DFT results

According to HSE06, BaAsF (Cmcm) has a formation enthalpy of -2.5 eV atom⁻¹.
At the rev-vdW-DF2 level, SiSbH (P3m1) shows an elastic tensor component C13 of 5.83 GPa, an elastic tensor component C33 of 15.49 GPa, an elastic tensor component C44 of 7.29 GPa and a ν (Hill average) of 0.200.
According to HSE06, ZnIn2SnN4 (I-4) has an effective mass of electrons of 0.08 m₀.
At the r²SCAN level, SrCaMgTe3 (C2/c) (remark: without LO-TO splitting) shows a highest-frequency Γ mode without LO–TO splitting of 219 cm^-1.
According to r²SCAN+SOC, Sc2BiS4 (C2/m) has a volume of 24 Å^3/atom.
At the r²SCAN+rVV10 level, Mo2TiS5Se (Cm) shows a density of states within about 0.2 eV of the Fermi energy of 0.271 states/eV per atom.
According to PBEsol, Ba2GaO3Cl (P4/nmm) has a lowest zone-center optical phonon frequency (negative if imaginary) of 41.05 cm^-1, a mean clamped-ion dielectric constant of 4.323, a direction-averaged n(0) of 2.079 and a signed birefringence (n_ε − n_ω) of -0.079.
According to LAK, In3Al3NP5 (P3m1) (at 3 GPa) has a computed band gap of 0.2 eV.
At the r²SCAN+rVV10 level, Pb3SiGe4 (Pmm2) (remark: doubtful: it includes the strain energy of another functional's geometry) shows a mixing energy relative to Pb3Ge5 and Pb3Si5 in the Pmm2 structure of 3.401 meV per atom.
According to PBEsol, MgAg2Zn (Fm-3m) has an elastic tensor component C44 of 60.84 GPa and a ν (Hill average) of 0.362.
According to SOGGA, MgMoRh2 (Cmmm) has a volume of 14 Å^3/atom.
At the optB88-vdW level, rock salt CrC shows a volume of 9 Å^3/atom.